Relaxed structures from a DFT study of SiBr2CH3 adsorbed on Si-terminated Mo5Si3(110)

They can include metastable forms and reference structures, such as a clean host or a free molecule. Learned potentials proposed many of the starting structures, and made any amorphous part.

A slab (Br2CH3Mo30Si25), relaxed in rev-vdW-DF2 with the first 21 atoms held:
61
Lattice="10.0396 0 0 -0.743 10.012 0 0 0 25" pbc="T T F"
Si 9.141 0.834 6
Si 7.344 2.503 6
Si 5.547 4.172 6
Si 3.75 5.84 6
Si 1.953 7.509 6
Si 0.156 9.178 6
Mo 6.842 0.161 7.01
Mo 1.4 1.508 7.01
Mo 3.248 3.498 7.01
Mo 7.846 4.845 7.01
Mo -0.346 6.835 7.01
Mo 4.251 8.183 7.01
Si 4.121 0.834 7.129
Si 0.527 4.172 7.129
Si 6.973 7.509 7.129
Mo 8.93 2.409 8.058
Mo 5.758 2.597 8.058
Mo 5.335 5.746 8.058
Mo 2.164 5.935 8.058
Mo 1.741 9.083 8.058
Mo 8.61 9.272 8.058
Si 0.78 0.826 9.377
Si 7.453 0.819 9.393
Mo 3.239 1.648 9.422
Mo 1.406 3.346 9.424
Si 3.874 4.173 9.374
Si 7.215 4.175 9.38
Mo -0.36 4.989 9.424
Mo 7.851 6.689 9.427
Si 0.281 7.511 9.378
Si 3.636 7.525 9.41
Mo 5.006 0.007 9.453
Mo 6.084 8.329 9.452
Mo 8.926 2.409 10.709
Mo 5.747 2.573 10.727
Mo 5.326 5.784 10.741
Mo 2.147 5.918 10.693
Mo 1.784 9.075 10.749
Mo 8.579 9.26 10.719
Mo 1.419 1.502 11.723
Mo 3.225 3.444 11.71
Mo 7.843 4.866 11.736
Mo -0.391 6.812 11.72
Si 4.127 0.827 11.824
Si 0.52 4.164 11.83
Si 6.967 7.517 11.828
Mo 6.862 0.212 11.902
Mo 4.231 8.134 11.941
Si 9.201 0.848 12.743
Si 5.53 4.17 12.719
Si 3.669 5.733 12.749
Si 0.15 9.159 12.727
Si 7.372 2.568 12.763
Si 1.873 7.43 12.76
Si 6.511 0.176 14.373
Br 4.553 8.152 14.679
Br 4.99 1.623 15.33
H 7.757 9.2 15.486
C 7.055 10.01 15.737
H 8.366 0.934 15.851
H 6.564 9.779 16.693

A slab (Br2CH3Mo30Si25), relaxed in rev-vdW-DF2 with the first 21 atoms held:
61
Lattice="10.0396 0 0 -0.743 10.012 0 0 0 25" pbc="T T F"
Si 9.141 0.834 6
Si 7.344 2.503 6
Si 5.547 4.172 6
Si 3.75 5.84 6
Si 1.953 7.509 6
Si 0.156 9.178 6
Mo 6.842 0.161 7.01
Mo 1.4 1.508 7.01
Mo 3.248 3.498 7.01
Mo 7.846 4.845 7.01
Mo -0.346 6.835 7.01
Mo 4.251 8.183 7.01
Si 4.121 0.834 7.129
Si 0.527 4.172 7.129
Si 6.973 7.509 7.129
Mo 8.93 2.409 8.058
Mo 5.758 2.597 8.058
Mo 5.335 5.746 8.058
Mo 2.164 5.935 8.058
Mo 1.741 9.083 8.058
Mo 8.61 9.272 8.058
Mo 5.005 0.019 9.427
Si 7.465 0.839 9.38
Si 0.789 0.851 9.393
Si 3.859 4.16 9.41
Si 7.219 4.171 9.374
Mo -0.35 4.991 9.423
Mo 7.861 6.694 9.423
Si 0.289 7.504 9.377
Si 3.624 7.507 9.378
Mo 6.092 8.333 9.425
Mo 3.239 1.659 9.453
Mo 1.418 3.351 9.453
Mo 8.954 2.421 10.727
Mo 5.72 2.603 10.741
Mo 5.351 5.764 10.693
Mo 2.176 5.892 10.749
Mo 1.752 9.114 10.719
Mo 8.61 9.275 10.708
Mo 6.823 0.161 11.736
Mo 7.898 4.872 11.71
Mo -0.339 6.816 11.723
Mo 4.272 8.229 11.72
Si 4.114 0.839 11.828
Si 0.535 4.166 11.824
Si 6.98 7.516 11.83
Mo 1.352 1.484 11.903
Mo 3.295 3.522 11.942
Si 7.346 2.52 12.719
Si 5.648 4.26 12.748
Si 1.971 7.515 12.727
Si 0.147 9.116 12.742
Si 9.079 0.801 12.763
Si 3.823 5.926 12.76
Si 1.363 1.836 14.373
Br 3.304 3.198 14.679
Br -0.192 3.245 15.332
H 1.755 9.938 15.48
C 1.639 0.566 15.736
H 0.005 9.942 15.851
H 1.837 1.07 16.693

A slab (Br2CH3Mo30Si25), relaxed in rev-vdW-DF2 with the first 21 atoms held:
61
Lattice="10.0396 0 0 -0.743 10.012 0 0 0 25" pbc="T T F"
Si 9.141 0.834 6
Si 7.344 2.503 6
Si 5.547 4.172 6
Si 3.75 5.84 6
Si 1.953 7.509 6
Si 0.156 9.178 6
Mo 6.842 0.161 7.01
Mo 1.4 1.508 7.01
Mo 3.248 3.498 7.01
Mo 7.846 4.845 7.01
Mo -0.346 6.835 7.01
Mo 4.251 8.183 7.01
Si 4.121 0.834 7.129
Si 0.527 4.172 7.129
Si 6.973 7.509 7.129
Mo 8.93 2.409 8.058
Mo 5.758 2.597 8.058
Mo 5.335 5.746 8.058
Mo 2.164 5.935 8.058
Mo 1.741 9.083 8.058
Mo 8.61 9.272 8.058
Mo 4.998 0.01 9.419
Si 0.765 0.843 9.378
Si 7.472 0.849 9.38
Mo 3.236 1.651 9.428
Mo 1.407 3.359 9.429
Si 3.891 4.16 9.384
Si 7.233 4.178 9.439
Mo 7.864 6.686 9.414
Si 0.287 7.499 9.379
Si 3.621 7.499 9.378
Mo 6.082 8.326 9.382
Mo -0.361 4.999 9.455
Mo 5.363 5.734 10.748
Mo 2.124 5.927 10.747
Mo 1.754 9.086 10.719
Mo 8.613 9.23 10.714
Mo 8.92 2.447 10.786
Mo 5.768 2.581 10.776
Mo 6.813 0.025 11.683
Mo 1.411 1.531 11.719
Mo 3.206 3.482 11.722
Si 6.91 7.53 11.721
Mo 4.247 8.167 11.722
Si 4.116 0.825 11.826
Si 0.521 4.15 11.826
Mo -0.318 6.859 11.822
Mo 7.871 4.905 12.014
Si 9.13 0.758 12.701
Si 3.733 5.818 12.746
Si 5.504 4.166 12.766
Si 1.984 7.534 12.806
Si 0.204 9.229 12.759
Si 7.216 2.219 12.855
Br 8.564 6.481 14.13
Si 7.935 3.737 14.385
Br -0.054 3.182 15.252
H 5.973 4.59 15.693
C 6.943 4.135 15.936
H 6.771 3.201 16.491
H 7.514 4.819 16.58

A slab (Br2CH3Mo30Si25), relaxed in rev-vdW-DF2 with the first 21 atoms held:
61
Lattice="10.0396 0 0 -0.743 10.012 0 0 0 25" pbc="T T F"
Si 9.141 0.834 6
Si 7.344 2.503 6
Si 5.547 4.172 6
Si 3.75 5.84 6
Si 1.953 7.509 6
Si 0.156 9.178 6
Mo 6.842 0.161 7.01
Mo 1.4 1.508 7.01
Mo 3.248 3.498 7.01
Mo 7.846 4.845 7.01
Mo -0.346 6.835 7.01
Mo 4.251 8.183 7.01
Si 4.121 0.834 7.129
Si 0.527 4.172 7.129
Si 6.973 7.509 7.129
Mo 8.93 2.409 8.058
Mo 5.758 2.597 8.058
Mo 5.335 5.746 8.058
Mo 2.164 5.935 8.058
Mo 1.741 9.083 8.058
Mo 8.61 9.272 8.058
Mo 5.004 0.018 9.426
Si 7.461 0.842 9.378
Si 0.789 0.851 9.387
Si 3.862 4.157 9.41
Si 7.219 4.171 9.374
Mo -0.351 4.991 9.424
Mo 7.862 6.694 9.424
Si 0.289 7.502 9.38
Si 3.623 7.51 9.378
Mo 6.093 8.334 9.424
Mo 3.238 1.659 9.451
Mo 1.418 3.352 9.456
Mo 8.952 2.42 10.722
Mo 5.724 2.604 10.744
Mo 5.352 5.767 10.69
Mo 2.181 5.893 10.746
Mo 1.75 9.111 10.725
Mo 8.605 9.277 10.702
Mo 6.822 0.159 11.73
Mo 7.904 4.873 11.712
Mo -0.333 6.825 11.738
Mo 4.272 8.223 11.72
Si 4.117 0.835 11.822
Si 0.539 4.169 11.821
Si 6.982 7.517 11.832
Mo 1.354 1.482 11.888
Mo 3.3 3.52 11.941
Si 7.346 2.519 12.724
Si 5.652 4.268 12.743
Si 1.974 7.511 12.729
Si 0.143 9.124 12.739
Si 9.077 0.804 12.758
Si 3.823 5.921 12.762
Si 1.384 1.858 14.353
Br 3.362 3.149 14.68
H -0.006 3.845 14.92
C 0.199 2.877 15.405
H 9.285 2.343 15.535
Br 1.815 0.045 15.721
H 0.637 3.056 16.397

A slab (Br2CH3Mo30Si25), relaxed in rev-vdW-DF2 with the first 21 atoms held:
61
Lattice="10.0396 0 0 -0.743 10.012 0 0 0 25" pbc="T T F"
Si 9.141 0.834 6
Si 7.344 2.503 6
Si 5.547 4.172 6
Si 3.75 5.84 6
Si 1.953 7.509 6
Si 0.156 9.178 6
Mo 6.842 0.161 7.01
Mo 1.4 1.508 7.01
Mo 3.248 3.498 7.01
Mo 7.846 4.845 7.01
Mo -0.346 6.835 7.01
Mo 4.251 8.183 7.01
Si 4.121 0.834 7.129
Si 0.527 4.172 7.129
Si 6.973 7.509 7.129
Mo 8.93 2.409 8.058
Mo 5.758 2.597 8.058
Mo 5.335 5.746 8.058
Mo 2.164 5.935 8.058
Mo 1.741 9.083 8.058
Mo 8.61 9.272 8.058
Mo 5.003 0.016 9.425
Si 0.784 0.829 9.397
Si 7.481 0.827 9.375
Mo 3.238 1.653 9.426
Mo 1.404 3.341 9.438
Si 3.873 4.167 9.37
Si 7.226 4.171 9.376
Mo -0.355 4.992 9.417
Mo 7.854 6.69 9.427
Si 0.285 7.522 9.383
Si 3.609 7.525 9.38
Mo 6.09 8.324 9.433
Mo 8.96 2.418 10.734
Mo 5.748 2.582 10.72
Mo 5.356 5.768 10.723
Mo 2.15 5.907 10.71
Mo 8.59 9.25 10.746
Mo 1.746 9.111 10.787
Mo 6.806 0.152 11.712
Mo 3.273 3.519 11.714
Mo 7.849 4.849 11.732
Mo -0.36 6.776 11.722
Mo 4.253 8.173 11.731
Si 4.127 0.826 11.799
Mo 1.393 1.557 11.835
Si 0.516 4.188 11.819
Si 6.971 7.507 11.849
Si 9.075 0.83 12.739
Si 1.947 7.444 12.732
Si 7.342 2.508 12.75
Si 5.547 4.168 12.759
Si 3.758 5.832 12.758
Si 0.11 9.095 12.805
Br 1.882 1.977 14.565
Si 0.399 9.798 15.02
H 8.953 0.487 15.867
Br 2.134 8.814 16.071
C 9.043 9.9 16.259
H 8.682 8.881 16.467
H 0.111 0.332 17.197
